With PBE, we obtain for HZO (space group P2_1) a volume of 11.9 Å³/atom. Calculations on GaAlSbAs (space group Cm) with SevenNet-0+D3(BJ) (machine-learned potential) yield a volume of 25.6 Å³/atom.